Computed values

[DFT-r2SCAN] Th2MgRuTl in P2_1/m, monoclinic: states at the Fermi level = 0.59 per eV per atom
[DFT-r2SCAN] La2Mg2Sn3 in C2/m, monoclinic: mean Bader charge (La) = 1.45 e, mean Bader charge (Mg) = 1.45 e, mean Bader charge (Sn) = -1.93 e
[DFT-r2SCAN] Sc2VFe3 in P6_3/mmc, hexagonal: interband ε2 (3 eV) = 19, interband ε2 (5 eV) = 8.3
[DFT-r2SCAN] MnPd15Zn4 in P4/mmm, tetragonal: volume = 14.6 Å³/atom
[r2SCAN+rVV10] Sr6AsP2Cl3 in C2/m, monoclinic: distance to the next valence band = 0.00 eV
[DFT-r2SCAN] Y3Pt4Sn4 in Immm, orthorhombic: absorption of a small sphere in water (400 to 700 nm) = 17 μm²/μm³, absorption of a small sphere in water (700 to 1350 nm) = 6.5 μm²/μm³
[r2SCAN+rVV10 shifted to the HSE06 gap] Sb2S3 in P2_1/c, monoclinic: refractive index at long wavelengths = 2.89, electronic permittivity = 8.37, refractive index at 589 nm = 3.24, birefringence at long wavelengths = 0.290, birefringence at 589 nm = 0.368, onset of direct absorption at 1 per μm = 2.45 eV [experimental value: Sb2S3 (Pnma): electronic permittivity 9.5 (along c, 320 K, infrared reflectance); Sb2S3 (amorphous): refractive index 2.943 (at 800 nm, ellipsometry); Sb2S3 (stibnite, Pnma): size of the birefringence 0.22 (single crystal, at 656 nm, difference of two measured principal indices)]
[r2SCAN+rVV10] KPb2LaBr8 in P2/m, monoclinic: electron mass (along b) = 0.36 m_e, electron mass (at 10° from c) = 1.4 m_e, electron mass (at 10° from the normal to the bc plane) = 5.6 m_e
[r2SCAN+U] La2CoO5 in P1, triclinic: mean Bader basin volume (La) = 18.9 Å³, mean Bader basin volume (Co) = 9.0 Å³, mean Bader basin volume (O) = 14.9 Å³
[r2SCAN+rVV10] BaBiCuTe3 in P21/m: field gradient Vzz (Ba) = -3.31 ×10²¹ V/m², field gradient's asymmetry (Ba) = 0.66, quadrupole coupling size (Ba) = 18.9 MHz, highest NQR line (Ba) = 10.1 MHz, field gradient Vzz (Bi) = -13.0 ×10²¹ V/m², field gradient's asymmetry (Bi) = 0.33
[r2SCAN+rVV10] BaHfSe3 in Cmcm: distance to the next valence band = 0.00 eV
[DFT-r2SCAN] Ru2MoAl in P4/mmm, tetragonal: quadrupole coupling size (Mo) = 2.52 MHz, highest NQR line (Mo) = 0.756 MHz, field gradient Vzz (Al) = -0.65 ×10²¹ V/m², field gradient's asymmetry (Al) = 0.00, quadrupole coupling size (Al) = 2.30 MHz, highest NQR line (Al) = 0.691 MHz
[DFT-r2SCAN] IrZn2Si in P6_3/mmc, hexagonal: states at the Fermi level = 0.16 per eV per atom
[DFT-r2SCAN] Co3AlSi5 in C2/c, monoclinic: permittivity at 633 nm (ε1) = -3.1, permittivity at 633 nm (ε2) = 6.6
[r2SCAN+rVV10] C7H14O6 in C2, monoclinic: elastic constant (C44) = 4.9 GPa, elastic constant (C55) = 11.1 GPa, elastic constant (C66) = 9.1 GPa, elastic constant (C15) = -0.3 GPa, elastic constant (C25) = 4.0 GPa, elastic constant (C35) = -2.0 GPa
[r2SCAN+rVV10] C3H9AlCl3P in P2_1/m, monoclinic: electrons per atom (filled shells, Al 3p) = 1.5, electrons per atom (filled shells, C 2p) = 3.6, band centre from the valence band top (filled shells, C 2p) = -3.58 eV, electrons per atom (filled shells, P 3p) = 2.9, electrons per atom (filled shells, H 1s) = 0.7, band centre from the valence band top (filled shells, H 1s) = -5.08 eV
[DFT-r2SCAN] Rb2BaBi2O7 in I4/mmm, tetragonal: plasma frequency = 0.81 eV, rms Fermi velocity = 1.43 ×10⁵ m/s, resistivity times mean free path = 173 ×10⁻¹⁶ Ω m², lowest plasma frequency = 0.15 eV, highest plasma frequency = 0.99 eV, resistivity times mean free path along best axis = 120 ×10⁻¹⁶ Ω m²
[DFT-r2SCAN] Ca2RuZn6 in P-3m1, trigonal: mean interband ε2 from 800 to 2500 nm = 48
[DFT-r2SCAN] V3ZnN in Cmcm, orthorhombic: unscreened plasma energy of free electrons = 2.04 eV, least unscreened plasma energy over polarisations = 1.22 eV, lowest plasmon = 18.16 eV, sunlight absorbed by an opaque piece = 41 %, daylight through a 10 nm film = 19 %, width of hyperbolic range = 0.00 eV
[DFT-r2SCAN] TiVMo2 in P4/mmm: states at the Fermi level per eV per atom of its element (Ti 3d) = 1.14, states at the Fermi level per eV per atom of its element (V 3d) = 1.11, states at the Fermi level per eV per atom of its element (Mo 4d) = 1.09
[DFT-r2SCAN] Cu3MgV4O14 in P1, triclinic: magnetic moment = 0.05 μB/atom
[DFT-r2SCAN] Mn2IrSi in F-43m: nearest neighbours (Mn–Ir) = 2.58 Å, nearest neighbours (Mn–Mn) = 2.58 Å, nearest neighbours (Mn–Si) = 2.58 Å
[DFT-HSE06] C4H6MnO5 in Pna2_1, orthorhombic: calculated band gap = 4.87 eV
[r2SCAN+rVV10] Ba4AuSe3 in Pm-3m, cubic: magnetic moment = 0.12 μB/atom